Calculations on the (111) face of Hf4AlSi in I422 with r2SCAN+rVV10 yield a work function of 4.0 eV.

With derived from AMSET without the carriers' screening of phonons (r2SCAN's bands fitted to HSE06's, with spin-orbit coupling), and from the phonons' Boltzmann equation (r2SCAN), we obtain for beta-Ga2O3 in C2/m a maximum n-type thermoelectric figure of merit at 900 K (κ_L scaled from 300 K) of 0.0387.

Calculations on Co3O2(BO3) in Pbam with r2SCANh yield a computed band gap of 2.1 eV.

Calculations on HfBiH in P-6m2 with optB86b-vdW yield an E_form of -0.3 eV per atom.

With r2SCAN+U, we obtain for NaDyCu6O8 in Pm-3 an E_form of -1.4 eV per atom.

In the lab, LiBO2 (P21/c) shows a formation enthalpy of -1032.2 kJ/mol (298.15 K). With rev-vdW-DF2, we obtain for LiBO2 in I-42d an E_form of -2.5 eV per atom.

Calculations on CuHg2AlS4 in I-4 with Boltzmann equation in the hybrid HSE06 yield a fractional contribution of the wave-like channel to κ_ph at T = 300 K (BTE, HSE06 force constants) of 8.56 %, a ratio of the largest to the smallest principal lattice thermal conductivity at 300 K calculated with the HSE06 hybrid functional of 1.03, a κ_L along the lowest-κ_L direction (HSE06, 300 K) of 1.32 W m-1 K-1, a HSE06 average phonon linewidth-to-frequency ratio at 300 K of 4.5 % and a direction-averaged lattice thermal conductivity κ_lat at 300 K from the HSE06 phonon BTE of 1.35 W m-1 K-1.

With Boltzmann equation in r2SCAN, we obtain for full-Heusler Fe2TiSi an off-diagonal fraction κ_OD/κ_L at 300 K (BTE, r2SCAN) of 0.00 %, an anisotropy factor κ_lat(max)/κ_lat(min) at T = 300 K from the BTE with the r2SCAN meta-GGA of 1.00, a lowest principal lattice thermal conductivity at 300 K from the phonon Boltzmann equation with r2SCAN force constants of 78.45 W m-1 K-1, a mean fractional phonon linewidth at T = 300 K from r²SCAN Boltzmann transport calculations of 0.10 % and an average lattice thermal conductivity at 300 K (r2SCAN) of 78.45 W m-1 K-1.